Computed values

| formula | symmetry | system | functional | result |
|---|---|---|---|---|
| β-N₄Si₃ | P6₃/m | silicon-magnesium pair (SiN–MgSi), charge -2, spin 1/2, on the N site with 3 Si at a mean 1.74 Å, about Cs symmetry, nucleus: N with 3 Si at 1.69 to 1.78 Å, 2.83 Å from the atom with the most spin, mean of 2 alike | PBEsol on HSE06 geometries | ¹⁴N Fermi contact hyperfine constant 22.9 MHz; ¹⁴N dipolar HFCC A_dip (A∥ = A_iso + 2A_dip) 2.86 MHz; ¹⁴N NQCC -2.14 MHz; site spin magnetisation (Voronoi-cell integration) 0.062 electrons |
| AlN | - | aluminum-site iridium (IrAl), charge -2, spin 1, about C3v symmetry, nucleus: N with 3 Al at 1.82 to 1.83 Å and 1 Ir at 2.25 Å, 2.25 Å from the atom with the most spin, mean of 3 alike | DFT-HSE06 | ¹⁴N Fermi contact hyperfine constant 7.96 MHz; ¹⁴N dipolar HFCC A_dip (A∥ = A_iso + 2A_dip) 1.81 MHz; ¹⁴N NQCC 1.22 MHz; EFG asymmetry parameter η 0.12; site spin magnetisation (Voronoi-cell integration) 0.081 electrons; local s-channel spin population (PAW-sphere projection) 0.006 electrons |
| GaN | - | sulfur-calcium pair (SN–CaGa), charge +1, spin 1/2, about Cs symmetry, nucleus: N with 4 Ga at 1.92 to 1.96 Å, 2.86 Å from the atom with the most spin, mean of 2 alike | PBEsol on HSE06 geometries | ¹⁴N Fermi contact hyperfine constant 2.33 MHz; ¹⁴N dipolar HFCC A_dip (A∥ = A_iso + 2A_dip) 3.25 MHz; ¹⁴N NQCC 0.24 MHz; site spin magnetisation (Voronoi-cell integration) 0.061 electrons |
| BN | F4̄3m | vacancy-oxygen pair (VB–ON), charge -1, spin 1/2, about Cs symmetry, nucleus: N with 4 B at 1.56 to 1.59 Å, 2.44 Å from the atom with the most spin, mean of 2 alike | DD-PBE0 on HSE06 geometries | ¹⁴N Fermi contact hyperfine constant 7.45 MHz; ¹⁴N dipolar HFCC A_dip (A∥ = A_iso + 2A_dip) 2.49 MHz; ¹⁴N NQCC 0.16 MHz; site spin magnetisation (Voronoi-cell integration) 0.039 electrons |
| Si2N2O | Cmc21 | Cr on Si's site, charge -2, spin 2, about C1 symmetry, nucleus: N with 2 Si at 1.65 Å and 1 Cr at 2.02 Å, 2.02 Å from the atom with the most spin | DFT-HSE06 | ¹⁴N Fermi contact hyperfine constant -3.01 MHz; ¹⁴N dipolar HFCC A_dip (A∥ = A_iso + 2A_dip) 0.24 MHz; ¹⁴N NQCC -1.39 MHz; EFG asymmetry parameter η 0.77; site spin magnetisation (Voronoi-cell integration) 0.044 electrons; local s-channel spin population (PAW-sphere projection) -0.004 electrons |